DFT results

Within PET-OMat-S (machine-learned potential), intermetallic Mn2CoPtNi12 (I4/mmm, no. 139) is found to have an atomic volume of 11.4 A^3/atom.

corundum-type indium oxide (+1% biaxial strain in the (10-10) plane, other dimensions held) was studied in DFT-PBE (remark: doubtful), where its direction-averaged hole mass m_h (harmonic mean) equals 1.707 m0 and its strain energy per atom equals 2.298 meV per atom.

Within DFT-r2SCAN, spinel CdY2Se4 (Fd-3m) (+1.5% shear strain between [110] and [001]) is found to have a theoretical electronic band gap of 1.04 eV.

tantalum niobium oxide (TaNbO5) (I4mm, no. 107) was studied in PW91, where its ΔH_f equals -2.71 eV/atom.

SrHfO3 (strontium hafnate) (Imma, no. 74) was studied in DFT-PBEsol, where its conduction-band effective mass equals 0.56 m0.

Within PET-MAD-S 1.6 (machine-learned potential), SbS2 (C2/c, no. 15) is found to have an atomic volume of 24.4 A^3/atom.

Within DFT-PBE, lithium zinc oxide (Li6ZnO4) (P42/nmc, no. 137) (+1.5% biaxial strain in the (001) plane) is found to have a min. optical phonon freq. at Γ (imag. as negative) of 131.4 cm⁻¹.

Within PET-OMat-S (machine-learned potential), indium gallium aluminum nitride (InGaAlN3) (Cm, no. 8) (-0.5% biaxial strain in the (001) plane) is found to have a strain energy per atom of 0.584 meV per atom and an average in-plane normal stress (+ tensile, − compressive) of -1.478 GPa.

Within DFT-PBE, yttrium scandium vanadium oxide (YScV2O6) (P-3m1, no. 164) is found to have a ΔH_f of -2.86 eV/atom.

Within DFT-PBE, a 2D form of BAs (boron arsenide) is found to have a min. optical phonon freq. at Γ (imag. as negative) of 194.6 cm⁻¹.

ZnHgSeTe (R3m, no. 160) was studied in SevenNet-0 (machine-learned potential), where its shear modulus (VRH average) equals 11.79 GPa, its modulus of elasticity (Hill average) equals 32.19 GPa, its elastic constant C11 equals 53.76 GPa, its elastic constant C12 equals 29.66 GPa, its elastic constant C13 equals 31.09 GPa and its elastic constant C33 equals 72.56 GPa.

Ga6BSi2 (P-62m, no. 189) was studied in PET-OMat-S (machine-learned potential) (remark: without LO-TO splitting), where its top zone-centre optical mode equals 301 cm⁻¹.

tantalum tungsten carbide (Ta3W2C5) (I4/mmm, no. 139) (+1.6% biaxial strain in the (001) plane) was studied in PET-OMAD-S (machine-learned potential), where its atomic volume equals 10.9 A^3/atom.

Within DFT-r2SCAN, NaBaHfBiO6 (F-43m, no. 216) (-2.25% uniaxial strain along [110]) is found to have an atomic volume of 14.1 A^3/atom.

HfSiN2O (P21, no. 4) was studied in DFT-r2SCAN, where its bulk modulus equals 86 GPa.

tungsten niobium oxide (WNbO4) (Cmmm, no. 65) was studied in PET-MAD-S 1.6 (machine-learned potential), where its min. optical phonon freq. at Γ (imag. as negative) equals 105.9 cm⁻¹.

Si2CO6 (C2, no. 5) was studied in GW (G0W0 from PBE), where its theoretical electronic band gap equals 9.22 eV.

Within SCAN, intermetallic Mg3Pb (P63/mmc, no. 194) (on the lattice of Mg3Ge) is found to have an electronic density of states near the Fermi level (within about 0.2 eV) of 0.313 states/eV per atom.

Within RPBE, V2S5 (vanadium pentasulfide) (I4/mmm, no. 139) (remark: doubtful: it includes the strain energy of another functional's geometry) is found to have a ΔH_f of -0.28 eV/atom.

RhCuAl4 (P4/mmm) was studied in DFT-PBE, where its ΔH_f equals -0.36 eV/atom.

SbBN2 (R3m, no. 160) was studied in DFT-PBE, where its atomic volume equals 11.0 A^3/atom.

Within DFT-r2SCAN, cubic CsO4Cl (+1% uniaxial strain along [110]) is found to have a conduction-band effective mass of 0.57 m0.

TiWCN (R3m, no. 160) was studied in PW91, where its atomic volume equals 10.3 A^3/atom.

ZrSO5 (Pnma, no. 62) was studied in SevenNet-l3i5 (machine-learned potential) (remark: without LO-TO splitting), where its top zone-centre optical mode equals 1166 cm⁻¹.

Within DFT-PBEsol, In2Hf2O7 (C2/m) is found to have a min. optical phonon freq. at Γ (imag. as negative) of 26.92 cm⁻¹, an average high-frequency dielectric constant of 3.964 and a direction-averaged n(0) of 1.991.

Within DFT-PBEsol, zirconium molybdenum oxide (ZrMoO6) (Pmm2, no. 25) (-2% biaxial strain in the (100) plane) is found to have an electronic density of states near the Fermi level (within about 0.2 eV) of 0.953 states/eV per atom, a strain energy per atom of 10.90 meV per atom and an average in-plane normal stress (+ tensile, − compressive) of -5.474 GPa.

MgSe (magnesium selenide) (F-43m, no. 216) (on the lattice of MgS) was studied in r2SCAN+D4, where its shear modulus (VRH average) equals 10.48 GPa, its modulus of elasticity (Hill average) equals 30.26 GPa, its elastic constant C11 equals 95.64 GPa, its elastic constant C12 equals 87.80 GPa and its elastic constant C44 equals 19.73 GPa.

Within DFT-PBE, barium strontium zirconium oxide (BaSrZr2O6) (Imm2, no. 44) (remark: doubtful: the cell may not be fully relaxed) is found to have a density of 5.607 g/cm³, a mean nearest-neighbour distance of 2.234 Å, a cell length a of 5.947 Å, a cell length b of 8.409 Å, a c lattice constant of 5.963 Å and a mean Zr-site bond distance (CN = 6) of 2.105 Å.

Within Tersoff (force field), GeSi2 (P-3m1, no. 164) (-1.2% uniaxial strain along [1-100]) (remark: without LO-TO splitting) is found to have a top zone-centre optical mode of 521 cm⁻¹.

A 2D form of Ga4TeSeS2 was studied in DFT-PBEsol, where its conduction-band effective mass equals 0.19 m0.

B2 nickel monoaluminide (Pm-3m, no. 221) (-0.75% biaxial strain in the (001) plane) was studied in MACE-MPA-0 (machine-learned potential), where its min. optical phonon freq. at Γ (imag. as negative) equals 277.2 cm⁻¹.

Within DFT-PBE, intermetallic ZrTa2 (Fmmm, no. 69) is found to have a density of 12.77 g/cm³, a mean nearest-neighbour distance of 2.838 Å, a cell length a of 3.381 Å, a cell length b of 4.805 Å, a c lattice constant of 14.51 Å and a mean Ta-site bond distance (CN = 14) of 3.118 Å.